Computed values

r2SCAN+rVV10 predicts that Na2Pb3NpSe6 (C2/m) has a Np spin moment magnitude (with SOC) of 2.92 Bohr magnetons.
r²SCAN predicts that tetragonal Ag₄Au₅Pd₄ (#87) has a mean Bader charge on palladium atoms of -0.04 e, a mean Bader charge on silver atoms of 0.23 e and a mean Bader charge on gold atoms of -0.15 e.
r2SCAN+rVV10 gives orthorhombic CdCsPuSe₃ (#63) a saturation magnetisation μ_0M_s of 0.30 T.
r2SCAN+U predicts that rhombohedral CrO₂₄Sb₃V₆ (#146) has a V_zz at the Cr nucleus of -0.21 ×10²¹ V/m², a Cr-site field-gradient asymmetry parameter of 0.00, an absolute value of eQV_zz/h at the chromium nucleus of 0.767 MHz and a highest zero-field quadrupole resonance frequency of the Cr nuclei of 0.383 MHz.